DFT results

crystal & symmetry & system & theory & calculated band gap [eV] \\
\hline
CdBeSiO$_{4}$ & I$\bar{4}$ & at the lattice parameters of BeCdGeO$_{4}$ & evGW0@r2SCAN & 5.30 \\
AlRbS$_{2}$ & C2/c & - & HSE06 & 4.38 \\